1. SrWO4 (strontium tungstate), (010)-cut slab, thickness ≈ 12 Å, indices referred to the ordered cell, Se substituted for the outermost O: TASK ionization potential (IP) 5.99 eV
2. O3SiV, (001)-cut slab, thickness ≈ 10 Å, indices referred to the ordered cell, Se substituted for the outermost O: DFT (r2SCAN) largest local magnetic moment (spin contribution) 2.401 μB
3. Sr4Ti2MoRuO12 [I4/mmm]: DFT (PBEsol) heat of formation -2.78 eV atom⁻¹
4. ilmenite cadmium metastannate [R-3, #148], Si dopant on a Sn site (Si(Sn)), substituted fraction x = 1/8: hybrid DFT (HSE06) (remark: doubtful: it includes the strain energy of another functional's geometry) substitutional energy -2.58 eV
5. Rh7V3, (100)-cut slab, roughly 13 Å in thickness, a {110} face of the cubic parent, outermost rhodium substituted with gold: DFT (PBEsol) average DOS within approximately ±0.2 eV of the Fermi level 0.951 states/eV per atom
6. NiP2Si(11-20) surface [P3m1, #156], 8.6 Å thick film: TASK E_vac − E_F 5.08 eV
7. Cu4La2P3 [I-4m2, #119]: DFT (r2SCAN) lattice parameter along the a axis 4.044 Å, lattice parameter c 19.64 Å, crystallographic density D_x 6.462 g/cc, average nearest-neighbor distance 2.509 Å, average distance d_avg from P to the 4 nearest atoms 2.416 Å
8. SiO2 (silica) [I4_1/amd, #141], N dopant on an O site (N(O)) (site 1 of 3), 6.25% N substitution: DD-PBE0 calculated occupied-unoccupied gap 6.953 eV, total magnetic moment per cell 1 μB, largest local magnetic moment (spin contribution) 0.636 μB
9. CuC3NH4I, sheet: r2SCAN+rVV10 E_vac − E_CBM 3.50 eV
10. Ag2CoF6Pd [P-1, #2]: DFT (r2SCAN) heat of formation -1.57 eV atom⁻¹
11. Mo4Se10Ta [P1, #1], 2D slab, 1L nanosheet: PET-OMat-S (machine-learned potential) (remark: doubtful: it includes the strain energy of another functional's geometry) heat of formation -0.71 eV atom⁻¹
12. AlCa2Ga [Cmcm, #63], neutral Al vacancy (V(Al)), simulation box of 32 atoms: r2SCAN+D4 average DOS within approximately ±0.4 eV of the Fermi level 0.555 states/eV per atom